Calculated properties

Calculations on I on Te's site in BiSbTe3 [P2/m] (an ordered alloy, on the 2n site with 1 Sb + 2 Bi neighbours at a mean 3.04 Å, with the pure elements as reservoirs) with rev-vdW-DF2 with HSE06 band edges (remark: an unsure finite-size correction; not checked against measurements) yield a midgap formation energy of -0.03 eV and a favoured charge state with the Fermi energy at the middle of the band gap of 1 e.
With r²SCAN with HSE06 band edges, we obtain for Ca on Al's site in Al8SbAs7 [F-43m] (an ordered alloy, on the 16e site with 4 As neighbours at a mean 2.48 Å, with the pure elements as reservoirs) (remark: not checked against measurements) a midgap formation energy of 0.15 eV and a favoured charge state with the Fermi energy at the middle of the band gap of -1 e.
Calculations on a Be-on-Ga substitution (Be_Ga) in ordered Ga0.5Al0.5Sb [P-4m2] (chemically ordered alloy, elemental reservoirs (Δμi = 0 for all species)) with r²SCAN+rVV10 with HSE06 band edges (remark: not checked against measurements) yield a midgap formation energy of 0.55 eV and a favoured charge state with the Fermi energy at the middle of the band gap of -1 e.
With r²SCAN+rVV10 with HSE06 band edges, we obtain for a Rh-on-Pb substitution (Rh_Pb) in galena (lead monosulfide) (atoms exchanged with reservoirs of the pure elements) (remark: not checked against measurements) a midgap formation energy of 1.97 eV and a favoured charge state with the Fermi energy at the middle of the band gap of 1 e.
Calculations on an Au-on-In substitution (Au_In) in ordered In0.25Al0.75As [P-43m] (chemically ordered alloy, elemental reservoirs (Δμi = 0 for all species)) with HSE06 hybrid DFT (remark: not checked against measurements) yield a midgap formation energy of 2.06 eV, a favoured charge state with the Fermi energy at the middle of the band gap of -1 e, a ΔEf(q = -1) with the Fermi energy at the VBM of 3.14 eV and a ΔEf(q = -2) with the Fermi energy at the VBM of 4.24 eV.
With rev-vdW-DF2 with HSE06 band edges, we obtain for a Pd-on-B substitution (Pd_B) in c-boron nitride (atoms exchanged with reservoirs of the pure elements) (remark: not converged with the cell's size; not checked against measurements) a midgap formation energy of 11.95 eV and a favoured charge state with the Fermi energy at the middle of the band gap of 0.00 e.
With rev-vdW-DF2 with HSE06 band edges, we obtain for a Pd-on-Sn substitution (Pd_Sn) in inverse spinel dizinc stannate [P4_122] (atoms exchanged with reservoirs of the pure elements) (remark: not checked against measurements) a midgap formation energy of 3.57 eV and a favoured charge state with the Fermi energy at the middle of the band gap of 0.00 e.
Calculations on a Pd interstitial (Pd_i) in Bi3SbTe6 [R-3m] (chemically ordered alloy, elemental reservoirs (Δμi = 0 for all species)) with rev-vdW-DF2 with HSE06 band edges (remark: a lower state may be missing; not checked against measurements) yield a midgap formation energy of 0.16 eV and a favoured charge state with the Fermi energy at the middle of the band gap of 0.00 e.
Calculations on an Ag interstitial (Ag_i) in wurtzite cadmium monosulfide (atoms exchanged with reservoirs of the pure elements) with r²SCAN+rVV10 with HSE06 band edges (remark: a lower state may be missing; not checked against measurements) yield a midgap formation energy of 0.76 eV and a favoured charge state with the Fermi energy at the middle of the band gap of 1 e.
With rev-vdW-DF2 with HSE06 band edges, we obtain for a H-on-Te substitution (H_Te) in ordered Mg0.75Cd0.25Te [P-43m] (chemically ordered alloy, elemental reservoirs (Δμi = 0 for all species)) (remark: not checked against measurements) a midgap formation energy of 2.45 eV and a favoured charge state with the Fermi energy at the middle of the band gap of 1 e.
With HSE06 hybrid DFT, we obtain for Cr on B's site in Al7BN8 [Cm] (an ordered alloy, with the pure elements as reservoirs) (remark: a hybrid suits this metal reservoir poorly; not checked against measurements) a midgap formation energy of 0.03 eV, a favoured charge state with the Fermi energy at the middle of the band gap of 0.00 e, a ΔEf(q = +1) with the Fermi energy at the VBM of -1.92 eV, a ΔEf(q = 0) with the Fermi energy at the VBM of 0.03 eV, a ΔEf(q = -1) with the Fermi energy at the VBM of 3.01 eV and a ΔEf(q = -2) with the Fermi energy at the VBM of 7.66 eV.
Calculations on a Pt-on-Zn substitution (Pt_Zn) in zinc-blende ZnS (atoms exchanged with reservoirs of the pure elements) with rev-vdW-DF2 with HSE06 band edges (remark: not checked against measurements) yield a midgap formation energy of 3.19 eV and a favoured charge state with the Fermi energy at the middle of the band gap of 0.00 e.
With HSE06 hybrid DFT, we obtain for interstitial Mn in cristobalite-like GeSe2 [I-42d] (with the pure elements as reservoirs) (remark: a lower state may be missing; a hybrid suits this metal reservoir poorly; not checked against measurements) a midgap formation energy of -0.81 eV, a favoured charge state with the Fermi energy at the middle of the band gap of 2 e, a ΔEf(q = +2) with the Fermi energy at the VBM of -3.26 eV, a ΔEf(q = 0) with the Fermi energy at the VBM of -0.40 eV and a ΔEf(q = -2) with the Fermi energy at the VBM of 3.75 eV.
Calculations on Bi on Al's site in YAl3N4 [Cm] (an ordered alloy, on the 2a site with 4 N neighbours at a mean 1.96 Å, with the pure elements as reservoirs) with r²SCAN with HSE06 band edges (remark: not checked against measurements) yield a midgap formation energy of 5.04 eV and a favoured charge state with the Fermi energy at the middle of the band gap of 0.00 e.
With r²SCAN with HSE06 band edges, we obtain for a Gd-on-La substitution (Gd_La) in rhombohedral perovskite lanthanum aluminium oxide (atoms exchanged with reservoirs of the pure elements) (remark: a lower state may be missing; the guest's 4f shell is frozen; not checked against measurements) a midgap formation energy of 0.26 eV and a favoured charge state with the Fermi energy at the middle of the band gap of 0.00 e.
Calculations on a Nb-on-Pb substitution (Nb_Pb) in ordered PbZr0.5Ti0.5O3 [R3m] (Wyckoff 3a site with 9 O neighbours, mean distance 2.77 Å, chemical potentials set to the elemental phases) with r²SCAN with HSE06 band edges (remark: a lower state may be missing; not checked against measurements) yield a midgap formation energy of -2.25 eV and a favoured charge state with the Fermi energy at the middle of the band gap of 3 e.
With HSE06 hybrid DFT, we obtain for Bi on As's site in luzonite Ga3AlAs4 [P-43m] (an ordered alloy, with the pure elements as reservoirs) (remark: not checked against measurements) a midgap formation energy of 1.41 eV, a favoured charge state with the Fermi energy at the middle of the band gap of 0.00 e and a ΔEf(q = 0) with the Fermi energy at the VBM of 1.41 eV.
Calculations on a N-on-Sb substitution (N_Sb) in ordered AlSb0.75As0.25 [P-43m] (chemically ordered alloy, elemental reservoirs (Δμi = 0 for all species)) with r²SCAN+rVV10 with HSE06 band edges (remark: not checked against measurements) yield a midgap formation energy of 0.04 eV and a favoured charge state with the Fermi energy at the middle of the band gap of 0.00 e.
Calculations on Cr on Zr's site in HfZrO4 [Cmmm] (with the pure elements as reservoirs) with HSE06 hybrid DFT (remark: a hybrid suits this metal reservoir poorly; not checked against measurements) yield a midgap formation energy of 4.53 eV, a favoured charge state with the Fermi energy at the middle of the band gap of -1 e, a ΔEf(q = +2) with the Fermi energy at the VBM of 5.14 eV, a ΔEf(q = +1) with the Fermi energy at the VBM of 5.30 eV, a ΔEf(q = 0) with the Fermi energy at the VBM of 5.97 eV and a ΔEf(q = -1) with the Fermi energy at the VBM of 7.21 eV.
Calculations on an In-on-La substitution (In_La) in A-type lanthanum sesquioxide (atoms exchanged with reservoirs of the pure elements) with r²SCAN with HSE06 band edges (remark: not checked against measurements) yield a midgap formation energy of 5.53 eV and a favoured charge state with the Fermi energy at the middle of the band gap of 0.00 e.
With rev-vdW-DF2 with HSE06 band edges, we obtain for a vanadium-on-B substitution in zinc-blende boron monophosphide (atoms exchanged with reservoirs of the pure elements) (remark: not checked against measurements) a midgap formation energy of 3.72 eV and a favoured charge state with the Fermi energy at the middle of the band gap of 0.00 e.
Calculations on a Ce-on-Al substitution (Ce_Al) in ordered Ga0.125Al0.875N [Cm] (ordered alloy, 4b site with 4 N nearest neighbors at an average distance of 1.89 Å, chemical potentials set to those of the pure elements) with rev-vdW-DF2 with HSE06 band edges (remark: not converged with the cell's size; not checked against measurements) yield a midgap formation energy of 2.98 eV and a favoured charge state with the Fermi energy at the middle of the band gap of 1 e.
With HSE06 hybrid DFT, we obtain for a Bi-on-Ge substitution (Bi_Ge) in tetragonal germanium(IV) oxide (atoms exchanged with reservoirs of the pure elements) (remark: not checked against measurements) a midgap formation energy of 4.27 eV, a favoured charge state with the Fermi energy at the middle of the band gap of 1 e, a ΔEf(q = +1) with the Fermi energy at the VBM of 2.38 eV, a ΔEf(q = 0) with the Fermi energy at the VBM of 5.19 eV and a ΔEf(q = -1) with the Fermi energy at the VBM of 8.15 eV.
Calculations on a Li-on-Zr substitution (Li_Zr) in ZrSiO4 (zirconium(IV) silicate) [I4_1/amd] (atoms exchanged with reservoirs of the pure elements) with rev-vdW-DF2 with HSE06 band edges (remark: an unsure finite-size correction; not checked against measurements) yield a midgap formation energy of 7.58 eV and a favoured charge state with the Fermi energy at the middle of the band gap of -3 e.